DFT results

At the HSE06 on r2SCAN geometries level, an O atom (bonded to 3 Ga at 1.86 to 1.98 Å) in amorphous Ga2O3 (defect-free, quenched sample 5) (remark: such values missed their lab check; a learned potential made the glass) shows a quadrupole coupling C_Q of ¹⁷O of 5.51 MHz. According to r2SCAN, an O atom (bonded to 2 In and 2 Zn; 2.73 Å from the defect) at an O vacancy with one H 3.7 Å away (charge -1; as H on metal; the missing O was bonded to 2 In and 2 Zn; the metals nearest to the vacant site are Zn at 1.8 Å, In at 2.0 Å, Zn at 2.3 Å, In at 2.7 Å and In at 3.4 Å) in In-Ga-Zn oxide (amorphous, 5:1:6 metal atomic ratio) (remark: such values missed their lab check; a learned potential made the glass; it may ionize in a larger cell; metals trap two of the electrons, and in HSE06 such forms are almost never as stable as charge +1) has a quadrupole coupling C_Q of ¹⁷O of -1.82 MHz and a field-gradient asymmetry η of 0.60. According to LAK on r2SCAN geometries, an O atom (bonded to 3 Ga; 2.62 Å from the defect) at an O vacancy holding one H (charge -1; as H on metal; the missing O was bonded to 3 Ga; nearest metals Ga at 2.0 Å, Ga at 2.2 Å, Ga at 2.2 Å, Ga at 3.4 Å and In at 3.5 Å) in amorphous indium-gallium oxide (1:5 In:Ga) (remark: such values missed their lab check; a learned potential made the glass; it may ionize in a larger cell; metals trap two of the electrons, and in HSE06 such forms are almost never as stable as charge +1) has a quadrupole coupling C_Q of ¹⁷O of 4.91 MHz. At the HSE06 on r2SCAN geometries level, an O atom (bonded to 1 Ga and 2 Zn; to 2 Ga and 2 Zn without the defect; 3.19 Å from the defect) at an O vacancy (charge 0; the missing O was bonded to 1 Ga and 2 Zn; nearest metals Ga at 1.5 Å, Zn at 1.6 Å, Zn at 1.8 Å, Zn at 2.9 Å and Zn at 3.8 Å) in amorphous gallium-zinc oxide (1:1 Ga:Zn) (remark: such values missed their lab check; a learned potential made the glass) shows a quadrupole coupling C_Q of ¹⁷O of 3.03 MHz.